Formula & System & Method & Remark & Result \\
\hline
atomic Cl adsorbed on bare bixbyite In2O3(111) & coverage 0.56 per nm² & HSE06-D3//r²SCAN+rVV10 & not checked against measurements & E$_{slab}$+ads − E$_{slab}$ − E$_{ads}$,free -1.94 eV; binding energy relative to ½ Cl$_2$ (negative = more stable than ½ Cl$_2$) -0.63 eV \\
C$_2$H$_6$ adsorbed on the clean Rh(111) surface & not dissociated, surface concentration 1.01E14 cm-2 & vdW-DF2 & the same calculation in r2SCAN+rVV10 missed its lab check & E$_{slab}$+ads − E$_{slab}$ − E$_{ads}$,free -0.24 eV \\
atomic F adsorbed on bare cubic TaN(100), distorted & coverage 0.65 per nm² & rev-vdW-DF2 & the same calculation in r2SCAN+rVV10 missed its lab check; distant slab atoms move, so it may depend on the cell's size; the thin slab distorts; the surface is metastable, as it has a lower form & E$_{slab}$+ads − E$_{slab}$ − E$_{ads}$,free -5.93 eV; binding energy relative to ½ F$_2$ (negative = more stable than ½ F$_2$) -4.75 eV \\
HBr adsorbed on β-Si3N4(0001) with 6.0 NH2 and 6.0 NH per nm² & coverage 0.67 per nm², intact & HSE06-D3//r²SCAN+rVV10 & not checked against measurements; at best metastable, as a reacted form is lower in r2SCAN+rVV10 & E$_{slab}$+ads − E$_{slab}$ − E$_{ads}$,free -0.23 eV \\
COS adsorbed on hydroxylated monoclinic ZrO2(-111), with 4.5 bridging OH per nm² & coverage 0.75 per nm², intact & ωB97M-V//r²SCAN+rVV10 & not checked against measurements; a bond of the surface opens & E$_{slab}$+ads − E$_{slab}$ − E$_{ads}$,free -1.24 eV \\
AlCl on Al/Sc-terminated Al$_3$Sc(111) & - & r²SCAN+rVV10//rev-vdW-DF2 & the same calculation in rev-vdW-DF2 missed its lab check & chemisorption or physisorption energy (negative if bound) -2.52 eV; formation energy (reference species: Al(s), HCl(g), H$_2$(g)) -1.75 eV \\
SiH$_2$/Si(100)-(2×1)-H (one H bonded to each dimer atom) & not dissociated, surface concentration 0.85E14 cm-2 & ωB97M-V//r²SCAN+rVV10 & not checked against measurements; at best metastable, as a reacted form is lower in r2SCAN+rVV10 & E$_{slab}$+ads − E$_{slab}$ − E$_{ads}$,free -0.94 eV \\
GaEt3 adsorbed on bare Ru(0001) & coverage 0.99 per nm², intact & rev-vdW-DF2 & the same calculation in r2SCAN+rVV10 missed its lab check; at best metastable, as a reacted form is lower in r2SCAN+rVV10 & E$_{slab}$+ads − E$_{slab}$ − E$_{ads}$,free -1.86 eV \\
SiH(NMe2)3 adsorbed on fluorinated α-Al2O3(0001), with 15.3 bridging F per nm² & not dissociated, surface concentration 0.73E14 cm-2 & rev-vdW-DF2//r²SCAN+rVV10 & not checked against measurements & E$_{slab}$+ads − E$_{slab}$ − E$_{ads}$,free -0.42 eV \\
SF$_6$ on the bare GaN(10$\bar{1}$0) surface & not dissociated, surface concentration 1.01E14 cm-2 & RPBE-D3//r²SCAN+rVV10 & not checked against measurements; at best metastable, as a reacted form is lower in r2SCAN+rVV10 & E$_{slab}$+ads − E$_{slab}$ − E$_{ads}$,free -0.22 eV \\
SiMe3Cl adsorbed on hydroxylated monoclinic HfO2(001), with 7.6 bridging OH per nm² & not dissociated, surface concentration 0.95E14 cm-2 & RPA+rSE@PBEsol//r²SCAN+rVV10 & not checked against measurements; at best metastable, as a reacted form is lower in r2SCAN+rVV10 & E$_{slab}$+ads − E$_{slab}$ − E$_{ads}$,free -0.63 eV \\
HCl adsorbed on Si-terminated PtSi(011) (axes b < a < c) & - & r²SCAN+rVV10//rev-vdW-DF2 & the same calculation in rev-vdW-DF2 missed its lab check & chemisorption or physisorption energy (negative if bound) -0.26 eV \\